SnSr2O4 in P42/ncm, tetragonal
functional: the study of doping limits (r²SCAN, against HSE06's band edges)
p-type doping limit above the VBM: 0.95 eV
CBM energy minus n-type Fermi-level pinning energy: 0.18 eV

ordered Mg0.5Zn0.5HfN2 in R3m, rhombohedral
functional: the study of doping limits (r²SCAN, against HSE06's band edges)
p-type doping limit above the VBM: 1.67 eV
CBM energy minus n-type Fermi-level pinning energy: 0.85 eV
max(n-type doping limit below CBM, p-type doping limit above VBM): 1.67 eV

ordered Sn0.1Si0.9 in P21, monoclinic
functional: the study of doping limits (r²SCAN, against HSE06's band edges)
p-type doping limit above the VBM: -1.43 eV
CBM energy minus n-type Fermi-level pinning energy: -0.99 eV

K2TeSe2 in Cmc21, orthorhombic
functional: the study of doping limits (r²SCAN+rVV10, against HSE06's band edges)
p-type doping limit above the VBM: -0.56 eV
CBM energy minus n-type Fermi-level pinning energy: 0.09 eV
lower of the two doping limits, each measured into the gap from its band edge: -0.56 eV

BeMgTe2 in I-42d, tetragonal
functional: the study of doping limits (r²SCAN+rVV10, against HSE06's band edges)
p-type doping limit above the VBM: -0.31 eV
CBM energy minus n-type Fermi-level pinning energy: 0.56 eV

chalcopyrite InLiSe2
functional: the study of doping limits (r²SCAN, against HSE06's band edges)
p-type doping limit above the VBM: 0.54 eV
CBM energy minus n-type Fermi-level pinning energy: -0.16 eV
lower of the two doping limits, each measured into the gap from its band edge: -0.16 eV

CuLa2LiO2Se2 in P-4m2, tetragonal
functional: the study of doping limits (r²SCAN, against HSE06's band edges)
p-type doping limit above the VBM: -0.63 eV
CBM energy minus n-type Fermi-level pinning energy: 1.94 eV

half-Heusler IrTaGe
functional: the study of doping limits (r²SCAN, against HSE06's band edges)
p-type doping limit above the VBM: -0.17 eV
CBM energy minus n-type Fermi-level pinning energy: -0.36 eV

BaSr2Be2O3Te2 in R32
functional: the study of doping limits (r²SCAN, against HSE06's band edges)
p-type doping limit above the VBM: -0.15 eV
CBM energy minus n-type Fermi-level pinning energy: -0.93 eV

AlGaRu in Fdd2, orthorhombic
functional: the study of doping limits (r²SCAN, against HSE06's band edges)
p-type doping limit above the VBM: -1.07 eV
CBM energy minus n-type Fermi-level pinning energy: -0.06 eV

tetragonal SiS2
functional: the study of doping limits (r²SCAN+rVV10, against HSE06's band edges)
p-type doping limit above the VBM: -0.25 eV

ZnLi2SiTe4 in I-4, tetragonal
functional: the study of doping limits (r²SCAN, against HSE06's band edges)
p-type doping limit above the VBM: 0.48 eV
CBM energy minus n-type Fermi-level pinning energy: 1.09 eV
lower of the two doping limits, each measured into the gap from its band edge: 0.48 eV

ordered InSb0.25As0.75 in Pmn21, orthorhombic
functional: the study of doping limits (r²SCAN, against HSE06's band edges)
p-type doping limit above the VBM: -0.59 eV
CBM energy minus n-type Fermi-level pinning energy: -1.16 eV

AlZn2AgTe4 in I-42m, tetragonal
functional: the study of doping limits (r²SCAN, against HSE06's band edges)
p-type doping limit above the VBM: 0.24 eV
CBM energy minus n-type Fermi-level pinning energy: 0.78 eV
lower of the two doping limits, each measured into the gap from its band edge: 0.24 eV

TaRbO3 in R3m, rhombohedral
functional: the study of doping limits (r²SCAN, against HSE06's band edges)
p-type doping limit above the VBM: 1.00 eV
CBM energy minus n-type Fermi-level pinning energy: -0.69 eV

VHgAgO4 in Pnma, orthorhombic
functional: the study of doping limits (r²SCAN, against HSE06's band edges)
p-type doping limit above the VBM: 1.05 eV
CBM energy minus n-type Fermi-level pinning energy: 1.56 eV
lower of the two doping limits, each measured into the gap from its band edge: 1.05 eV